{"compound": "Co2Cu2Ni", "space_group": "P1", "method": "PBEsol", "atomic volume [Å^3/atom]": 10.8}
{"compound": "WCrPd4", "space_group": "P4/mmm", "method": "PET-OMat-S (machine-learned potential)", "remark": "not the ground state", "elastic stiffness coefficient c44 [GPa]": 96.71, "ν_H": 0.289, "polycrystalline longitudinal sound velocity [km s⁻¹]": 4.586, "transverse sound velocity v_t of the polycrystalline aggregate [km s⁻¹]": 2.498, "θ_D from the mean sound velocity [K]": 337.9}